At the r2SCAN, against HSE06's band edges level, the H$_{\mathrm{i}}$ defect in CsGaTe$_2$ in C2/c shows a donor ionisation energy (E$_C$ − E$_D$) of 1.09 eV, an E$_A$ − E$_V$ of 1.14 eV, a min(E$_T$ − E$_V$, E$_C$ − E$_T$) for the deepest defect level of 1.09 eV and a formation energy of H_i⁺ at the VBM of 0.71 eV. According to r2SCAN, against HSE06's band edges, the P$_{\mathrm{S}}$ defect in MgCdBe$_2$S$_4$ in Pc has a donor ionisation energy (E$_C$ − E$_D$) of 2.99 eV, an E$_A$ − E$_V$ of 1.46 eV, a min(E$_T$ − E$_V$, E$_C$ − E$_T$) for the deepest defect level of 1.46 eV, a photon energy at the acceptor emission maximum of 2.19 eV and a classical carrier capture barrier ΔE$_b$ of 2.33 eV. According to a hydrogen-like model (on r2SCAN+rVV10's band mass), the Li$_{\mathrm{i}}$ defect in Sn$_3$O$_4$F$_4$ in P$\bar{4}$m2 (remark: a hydrogen-like estimate) has a donor ionisation energy (E$_C$ − E$_D$) of 0.05 eV and a min(E$_T$ − E$_V$, E$_C$ − E$_T$) for the deepest defect level of 0.05 eV. According to r2SCAN, against HSE06's band edges, interstitial Cu in PtGe2O6 in Pbcn has a donor ionisation energy (E$_C$ − E$_D$) of 0.60 eV and a min(E$_T$ − E$_V$, E$_C$ − E$_T$) for the deepest defect level of 1.53 eV. According to r2SCAN, against HSE06's band edges, the H$_{\mathrm{i}}$ defect in LiZnAlSb$_2$ in P$\bar{4}$m2 has a donor ionisation energy (E$_C$ − E$_D$) of 0.88 eV, an E$_A$ − E$_V$ of 0.37 eV, a min(E$_T$ − E$_V$, E$_C$ − E$_T$) for the deepest defect level of 0.37 eV and a formation energy of H_i⁺ at the VBM of 1.33 eV. At the r2SCAN+rVV10, against HSE06's band edges level, the H$_{\mathrm{i}}$ defect in ZnSc$_2$Se$_4$ in Pnma shows a donor ionisation energy (E$_C$ − E$_D$) of 0.82 eV, an E$_A$ − E$_V$ of 1.23 eV, a min(E$_T$ − E$_V$, E$_C$ − E$_T$) for the deepest defect level of 0.82 eV and a formation energy of H_i⁺ at the VBM of 0.75 eV. According to r2SCAN, against HSE06's band edges, interstitial Na in SiO2 in C2/m has a donor ionisation energy (E$_C$ − E$_D$) of 1.09 eV and a min(E$_T$ − E$_V$, E$_C$ − E$_T$) for the deepest defect level of 1.09 eV. According to r2SCAN+rVV10, against HSE06's band edges, As on Se's site in Se2S7 in C2 has a donor ionisation energy (E$_C$ − E$_D$) of 2.31 eV, an E$_A$ − E$_V$ of 1.70 eV, a min(E$_T$ − E$_V$, E$_C$ − E$_T$) for the deepest defect level of 1.27 eV, a photon energy at the acceptor emission maximum of 1.47 eV and a classical carrier capture barrier ΔE$_b$ of 2.30 eV. At the r2SCAN+rVV10, against HSE06's band edges level, the Ni$_{\mathrm{Cu}}$ defect in LiCuAl$_2$Te$_4$ in I$\bar{4}$ shows a donor ionisation energy (E$_C$ − E$_D$) of 2.05 eV, an E$_A$ − E$_V$ of 1.74 eV, a min(E$_T$ − E$_V$, E$_C$ − E$_T$) for the deepest defect level of 0.88 eV, a photon energy at the acceptor emission maximum of 1.54 eV and a classical carrier capture barrier ΔE$_b$ of 2.96 eV. According to r2SCAN, against HSE06's band edges, Be on B's site in Ba3In(BO3)3 in R-3 has a donor ionisation energy (E$_C$ − E$_D$) of 4.54 eV, an E$_A$ − E$_V$ of 1.32 eV and a min(E$_T$ − E$_V$, E$_C$ − E$_T$) for the deepest defect level of 1.32 eV. At the r2SCAN, against HSE06's band edges level, the As$_{\mathrm{Se}}$ defect in Zn$_2$Al$_2$Se$_5$ in C2 shows a donor ionisation energy (E$_C$ − E$_D$) of 2.62 eV, an E$_A$ − E$_V$ of 1.50 eV, a min(E$_T$ − E$_V$, E$_C$ − E$_T$) for the deepest defect level of 1.50 eV, a defect luminescence band maximum of 0.97 eV and a classical carrier capture barrier ΔE$_b$ of 0.43 eV. At the r2SCAN+rVV10, against HSE06's band edges level, the H$_{\mathrm{i}}$ defect in TlYTeSe in R3m shows a donor ionisation energy (E$_C$ − E$_D$) of 1.38 eV and a formation energy of H_i⁺ at the VBM of 1.74 eV. According to r2SCAN, against HSE06's band edges, Be on B's site in SrB5C2N2H3 in Pc has a donor ionisation energy (E$_C$ − E$_D$) of 1.97 eV, a min(E$_T$ − E$_V$, E$_C$ − E$_T$) for the deepest defect level of 1.11 eV and an E$_A$ − E$_V$ of 1.11 eV. At the r2SCAN+rVV10, against HSE06's band edges level, the P$_{\mathrm{S}}$ defect in MgZn$_3$S$_4$ in P$\bar{4}$3m shows a donor ionisation energy (E$_C$ − E$_D$) of 3.26 eV, an E$_A$ − E$_V$ of 1.38 eV, a min(E$_T$ − E$_V$, E$_C$ − E$_T$) for the deepest defect level of 1.38 eV, a photon energy at the acceptor emission maximum of 1.86 eV and a classical carrier capture barrier ΔE$_b$ of 2.28 eV. According to r2SCAN, against HSE06's band edges, the Ar$_{\mathrm{i}}$ defect in YSc$_2$SbO$_7$ in Cmcm has a donor ionisation energy (E$_C$ − E$_D$) of 3.63 eV, an E$_A$ − E$_V$ of 4.14 eV and a min(E$_T$ − E$_V$, E$_C$ − E$_T$) for the deepest defect level of 1.71 eV. At the a hydrogen-like model (on r2SCAN's band mass) level, the Cu$_{\mathrm{i}}$ defect in cubic beryllium nitride (remark: a hydrogen-like estimate) shows a donor ionisation energy (E$_C$ − E$_D$) of 0.05 eV and a min(E$_T$ − E$_V$, E$_C$ − E$_T$) for the deepest defect level of 0.05 eV. According to r2SCAN, against HSE06's band edges, the Cl$_{\mathrm{i}}$ defect in BaSi$_5$PN$_9$ in Cm has a donor ionisation energy (E$_C$ − E$_D$) of 2.81 eV, an E$_A$ − E$_V$ of 2.44 eV and a min(E$_T$ − E$_V$, E$_C$ − E$_T$) for the deepest defect level of 2.44 eV. At the r2SCAN, against HSE06's band edges level, the Na$_{\mathrm{i}}$ defect in YBiAl$_2$O$_6$ in P2$_1$/m shows a donor ionisation energy (E$_C$ − E$_D$) of 1.43 eV, an E$_A$ − E$_V$ of 3.29 eV and a min(E$_T$ − E$_V$, E$_C$ − E$_T$) for the deepest defect level of 1.43 eV. At the r2SCAN, against HSE06's band edges level, the H$_{\mathrm{i}}$ defect in BAs (boron arsenide) in P4$_2$/mnm shows a donor ionisation energy (E$_C$ − E$_D$) of 1.09 eV, an E$_A$ − E$_V$ of 0.53 eV, a min(E$_T$ − E$_V$, E$_C$ − E$_T$) for the deepest defect level of 0.53 eV and a formation energy of H_i⁺ at the VBM of 2.06 eV. At the r2SCAN, against HSE06's band edges level, N on O's site in La2Pt2O5 in P42/m shows a donor ionisation energy (E$_C$ − E$_D$) of 2.68 eV, an E$_A$ − E$_V$ of 1.51 eV, a min(E$_T$ − E$_V$, E$_C$ − E$_T$) for the deepest defect level of 1.51 eV, a photon energy at the acceptor emission maximum of 1.25 eV and a classical carrier capture barrier ΔE$_b$ of 0.81 eV. At the r2SCAN, against HSE06's band edges level, the H$_{\mathrm{i}}$ defect in Ga$_3$Al$_4$SbAs$_6$ in Imm2 shows a donor ionisation energy (E$_C$ − E$_D$) of 1.13 eV, an E$_A$ − E$_V$ of 0.25 eV, a min(E$_T$ − E$_V$, E$_C$ − E$_T$) for the deepest defect level of 0.25 eV and a formation energy of H_i⁺ at the VBM of 1.74 eV. According to r2SCAN, against HSE06's band edges, the H$_{\mathrm{i}}$ defect in BeSiAs$_2$ in P$\bar{4}$m2 has a donor ionisation energy (E$_C$ − E$_D$) of 0.50 eV, a min(E$_T$ − E$_V$, E$_C$ − E$_T$) for the deepest defect level of 0.50 eV, an E$_A$ − E$_V$ of 0.81 eV and a formation energy of H_i⁺ at the VBM of 1.35 eV. According to a hydrogen-like model (on r2SCAN's band mass), the H$_{\mathrm{i}}$ defect in LiGaZrSn$_2$Ta$_2$O$_{13}$ in C222$_1$ (remark: a hydrogen-like estimate) has a donor ionisation energy (E$_C$ − E$_D$) of 0.02 eV and a min(E$_T$ − E$_V$, E$_C$ − E$_T$) for the deepest defect level of 0.02 eV. At the r2SCAN, against HSE06's band edges level, the Ru$_{\mathrm{i}}$ defect in Tm$_3$AlO$_6$ in Cmc2$_1$ (remark: 4f levels left out) shows a donor ionisation energy (E$_C$ − E$_D$) of 2.56 eV, an E$_A$ − E$_V$ of 4.96 eV and a min(E$_T$ − E$_V$, E$_C$ − E$_T$) for the deepest defect level of 2.88 eV.